Computed values

We ran r²SCAN+rVV10 on an Au(001) top electrode / P4mm PbTiO3(001) / SrO-terminated SrRuO3(001) bottom electrode stack under short-circuit conditions (17 cation planes thick, ending in TiO2, cubic perovskite SrRuO3 and fcc Au strained to fit the film, abrupt single-domain model) (remark: not checked against measurements) and found that its lower principal strain of the bottom electrode to fit the film (positive if tensile) is -1.0 %, its higher principal strain of the bottom electrode to fit the film (positive if tensile) is -1.0 %, its lower principal strain of the top electrode to fit the film (positive if tensile) is -5.7 % and its higher principal strain of the top electrode to fit the film (positive if tensile) is -5.7 %.